{"formula": "Na3TaSeS3", "sg": "R3c", "xc": "r2SCAN", "optical dielectric constant calculated with r2SCAN": 4.51}
{"formula": "Y3BO", "sg": "C2/m", "xc": "PBEsol", "formation energy from the elements [eV per atom]": -1.25}
{"formula": "YTaRu4Sn2", "sg": "P4/mmm", "case": "temperature: 300", "xc": "Boltzmann equation in r2SCAN", "remark": "without scattering by electrons", "r2SCAN direction-averaged lattice thermal conductivity κL at room temperature [W m⁻¹ K⁻¹]": 12.3, "minimum over directions of the lattice thermal conductivity κl at room temperature from r2SCAN Boltzmann transport [W m⁻¹ K⁻¹]": 10.46, "κL,max/κL,min at room temperature (r2SCAN, BTE)": 1.26}
{"formula": "chalcopyrite CuGaTe2", "sg": "I-42d", "case": "(102) surface", "xc": "r2SCAN+rVV10", "surface energy σ [J/m2]": 0.54}
{"formula": "CsMo3O9", "sg": "P6/mmm", "xc": "r2SCAN+rVV10, from the Fermi surface", "average unscreened plasma frequency [eV]": 3.52}
{"formula": "Cu4Re6Te3S8", "sg": "R-3c", "xc": "r2SCAN with the gap of HSE06, with independent particles", "highest principal refractive index n_max (1310 nm)": 3.31}
{"formula": "bismuth tungsten oxide (Bi2WO6)", "sg": "Aea2", "xc": "HSE06", "theoretical smallest direct band-gap energy Eg,dir [eV]": 3.55, "density [g/cm3]": 9.12, "E_hull (compound itself excluded from the hull) [meV per atom]": -37, "observed": "Bi2WO6 (Pca21): density 9.5 g/cm³"}
{"formula": "ScTa3S6", "sg": "R32", "case": "temperature: 300", "xc": "Boltzmann equation in r2SCAN", "r2SCAN direction-averaged lattice thermal conductivity κL at room temperature [W m⁻¹ K⁻¹]": 26.5, "minimum over directions of the lattice thermal conductivity κl at room temperature from r2SCAN Boltzmann transport [W m⁻¹ K⁻¹]": 11.52, "κL,max/κL,min at room temperature (r2SCAN, BTE)": 2.94, "mean ratio of phonon line width to phonon frequency at room temperature (DFT-BTE, r2SCAN) [%]": 0.40, "ratio of coherence conductivity κc to total lattice thermal conductivity κL at room temperature (BTE with the r2SCAN functional) [%]": 0.35}